Simulation summary

According to r2SCAN+D3(BJ), C₁₂H₁₀CuN₁₂ (P-1) (-0.75% biaxial strain in the (001) plane) has a largest local magnetic moment (spin contribution) of 0.678 μB, a strain energy per atom of 0.079 meV atom⁻¹ and an average of the two in-plane principal stresses (tension taken as positive) of -0.132 GPa.
According to PBEsol+SOC, TlNiGaF6 (P312) has a largest local magnetic moment (spin contribution) of 1.663 μB and a max. abs. orbital moment on a single atom of 0.166 μB.
At the DFT-PBEsol level, In₂MoNaF₆ (P4/mmm) (P4/mmm order with 67% unlike pairs) shows a largest local magnetic moment (spin contribution) of 2.412 μB and a total energy with respect to the Fm-3m-ordered phase of 65.35 meV atom⁻¹.
At the optPBE-vdW level, MoBr₄ (C2/m) (+1.6% uniaxial strain along [001], other dimensions held) shows a largest local magnetic moment (spin contribution) of 0.758 μB.
According to DFT (r2SCAN), TaV₂MgO₆ (R3) has a largest local magnetic moment (spin contribution) of 2.263 μB.
At the DFT-PBEsol level, VMgF₆ (C2/m) (-1% biaxial strain in the (100) plane) shows a largest local magnetic moment (spin contribution) of 0.896 μB, a strain energy per atom of 0.691 meV atom⁻¹ and an average of the two in-plane principal stresses (tension taken as positive) of -0.850 GPa.
According to hybrid DFT (HSE06), TiTa₂HfO₈ (P2/m) has a largest local magnetic moment (spin contribution) of 0.915 μB.
At the DFT (LDA) level, MnCdS₂ (Cm) shows a largest local magnetic moment (spin contribution) of 4.061 μB.
According to DFT (r2SCAN), CoMg₄STe₄ (I-4) has a largest local magnetic moment (spin contribution) of 2.396 μB.
According to AM05+U, Cu2NiSnO4 (P2/m) (spins up-up-down-down) has a largest local magnetic moment (spin contribution) of 1.764 μB and a total energy relative to the ferromagnetically initialised calculation of -1.598 meV per Ni atom.
According to DFT (r2SCAN), Cu2CoI4 (Fmm2) (+0.75% biaxial strain in the (001) plane) has a largest local magnetic moment (spin contribution) of 2.397 μB, a median energy of optical transitions of 5.356 eV, a strain energy per atom of 0.304 meV atom⁻¹ and an average of the two in-plane principal stresses (tension taken as positive) of 0.219 GPa.
At the DFT (r2SCAN) level, AlMnTl₂F₇ (Imma) shows a largest local magnetic moment (spin contribution) of 4.640 μB.
At the DFT (r2SCAN) level, RuYbO₃ (Pnma) shows a largest local magnetic moment (spin contribution) of 0.786 μB.
At the DFT-PBEsol level, GaCoRuZr (P4/nmm) (remark: doubtful) shows a largest local magnetic moment (spin contribution) of 0.259 μB.
According to DFT-PBEsol, OsSc₂LiO₆ (P2₁/c) (+1.5% biaxial strain in the (001) plane) has a largest local magnetic moment (spin contribution) of 1.957 μB, a strain energy per atom of 3.284 meV atom⁻¹ and an average of the two in-plane principal stresses (tension taken as positive) of 3.430 GPa.
According to HISS, MnSrBaO₄ (I4mm) has a largest local magnetic moment (spin contribution) of 2.781 μB.
According to DFT-PBEsol, SnCr₂NiO₆ (R3) (+1.5% biaxial strain in the (11-20) plane) has a largest local magnetic moment (spin contribution) of 2.806 μB, a strain energy per atom of 4.160 meV atom⁻¹ and an average of the two in-plane principal stresses (tension taken as positive) of 4.520 GPa.
According to DFT-PBEsol, CrCoLi₂O₄ (C2/m) (+1.5% uniaxial strain along [001]) has a largest local magnetic moment (spin contribution) of 2.592 μB, a strain energy per atom of 1.426 meV atom⁻¹ and a uniaxial stress (+ tensile, − compressive) of 3.986 GPa.
At the PBEsol+SOC level, NiZnO₂ (Pmmm) shows a largest local magnetic moment (spin contribution) of 1.281 μB and a max. abs. orbital moment on a single atom of 0.129 μB.
At the hybrid DFT (HSE06) level, MoCrN₂ (P4/mmm) (remark: doubtful: the run may have ended in a false, metastable or unconverged electronic or spin state) shows a largest local magnetic moment (spin contribution) of 2.737 μB.
According to MS1, tetragonal copper nitroprusside (CuFeC₅N₆O) (+1.6% biaxial strain in the (110) plane, other dimensions held) has a largest local magnetic moment (spin contribution) of 0.750 μB.
At the DD-r2SCANH level, EuI₂ (Pnma) shows a largest local magnetic moment (spin contribution) of 6.665 μB.
According to rev-vdW-DF2, MnS₆F₂ (C2/m) has a largest local magnetic moment (spin contribution) of 4.459 μB.
According to DFT-PBEsol, MnO (Cm) (at 2 GPa) has a largest local magnetic moment (spin contribution) of 4.001 μB. In the lab, MnO (Fm-3m) at ambient pressure shows an ordered moment of 4.8 μB (for Mn).